First-principles data

Calculations on Nb3Si2 in No. 127 with r2SCAN yield an energy of formation of -0.70 eV/atom. Calculations on BeF2 (beryllium fluoride) in No. 44 with PBE yield an energy of formation of -3.23 eV/atom. Experiment gives BeF2 (quartz type, P3121) a formation enthalpy of -1026.8 kJ/mol (298 K). Calculations on AsN (arsenic nitride) in No. 29 with r2SCAN+rVV10 yield an energy of formation of 0.26 eV/atom. With r2SCAN, we obtain for Co3TiSe4 in No. 81 an energy of formation of -0.57 eV/atom. Calculations on NpSe2 (neptunium diselenide) in No. 63 with r2SCAN yield an energy of formation of -1.68 eV/atom. Calculations on Ac2O2Se in No. 164 with r2SCAN yield an energy of formation of -3.36 eV/atom. Calculations on MnSbO3(OH) in P21 with r2SCAN yield an energy of formation of -1.57 eV/atom. With HSE06, we obtain for LiBaAgS2 in No. 119 an energy of formation of -1.38 eV/atom. With r2SCAN, we obtain for Ce3MnBi5 in No. 193 an energy of formation of -0.75 eV/atom. With PBE, we obtain for Fe2ZrSn in No. 225 an energy of formation of -0.22 eV/atom. Calculations on PtClF in No. 4 with r2SCAN+rVV10 yield an energy of formation of -0.86 eV/atom. With r2SCAN+rVV10, we obtain for RbCaBr3 (rubidium calcium bromide) in No. 221 an energy of formation of -2.18 eV/atom.